## stannite Ag2CdGeSe4, selenium vacancy defect, at the chemical potential limit most favorable to the defect
r²SCAN+rVV10 with HSE06 band edges results
E_form (E_F at midgap): 1.62 eV

## monoclinic gallium(III) oxide, lithium incorporated on the gallium sublattice paired with chlorine incorporated on the oxygen sublattice
HSE06 results
remark: the host may rearrange around Cl_O–Li_Ga(+2)
pair binding energy (Fermi level at the host's own trapped hole's level, energy released on pairing): 0.84 eV

## KLiYF5 (space group P21/c), Zr on Y's site, in the growth that favours it most
r²SCAN with HSE06 band edges results
energy of formation for net charge +1 with the electron chemical potential at the VBM: -6.38 eV
energy of formation for net charge 0 with the electron chemical potential at the VBM: 0.86 eV
energy of formation for net charge -1 with the electron chemical potential at the VBM: 10.23 eV

## Ge2Na4Se5(001) slab (space group No. 2), terminated by half a plane of Na over Se
r²SCAN+rVV10 results
occupied surface-state level above the bulk VBM: 0.16 eV
mean in-plane tensile surface stress: -0.2 N/m

## Ba6BiSe4(100) slab (space group No. 63), terminated by 0.5 Bi (out of Ba6BiSe4) over Ba6Bi0.5Se4 (out of Ba6BiSe4) and Ba6BiSe4
r²SCAN+rVV10 results
workfunction: 2.80 eV

## Nb8O14Sr(110) slab (space group No. 55), terminated by Nb over 2 O, from the bulk band edges
r2SCAN results
ionization potential: 4.60 eV

## brannerite-type ZnV2O6 (space group C2/m), O vacancy, site 4i at 0.31 0 0.43
r²SCAN with HSE06 band edges results
remark: further charges may be stable
E(+2/+1) - E_VBM: 2.21 eV
E_CBM - E(+2/+1): 1.60 eV

## double perovskite barium indium tantalate, tantalum vacancy defect, at the chemical potential limit most favorable to the defect
r²SCAN with HSE06 band edges results
remark: further charges may be stable
energy of formation for net charge -4 with the electron chemical potential at the VBM: 14.56 eV
energy of formation for net charge -5 with the electron chemical potential at the VBM: 16.68 eV

## α-quartz silica, interstitial hydrogen paired with boron incorporated on the silicon sublattice
HSE06 results
remark: B_Si–H_i(-2) is lower with its parts further apart; the host may rearrange around B_Si–H_i(-2)
pair binding energy ((B_Si-H_i)′′ formed from B_Si′ + H_i′, energy released on pairing): -1.22 eV

## cubic dysprosia, sodium incorporated on the dysprosium sublattice, Wyck. 8a, frac. coords. 0 0 0
DD-RSH-CAM results
remark: further charges may be stable
full width at half maximum of the emission band at 300 K for electron capture at charge -1: 0.72 eV

## Ba6Pd2Au (space group C2/m)
r²SCAN+rVV10 results
volume per atom: 45.3 Å3/atom

## AsGaSZn (space group No. 160), zinc vacancy defect, at the chemical potential limit most favorable to the defect
r²SCAN with HSE06 band edges results
remark: further charges may be stable
E_form (E_F at midgap): 0.55 eV

## silicon pyrophosphate (SiP2O7) (space group No. 176), aluminum incorporated on the silicon sublattice
DD-RSH-CAM results
remark: further charges may be stable
acceptor ionization energy (0/-1): 3.01 eV
E_CBM - E(0/-1): 8.17 eV

## AgCuAl2S4 (space group I-42m), Cu vacancy
r²SCAN with HSE06 band edges results
acceptor ionization energy (0/-1): 0.25 eV
E_CBM - E(0/-1): 2.33 eV

## KMnF4·H2O (space group C2/c), (101) surface, ending in K over FH, from the bulk band edges
r²SCAN+U results
electron affinity: 4.10 eV

## FeSiTi(011) slab (space group No. 38), terminated by Ti over Si
r2SCAN results
surface formation energy: 2.76 J m⁻²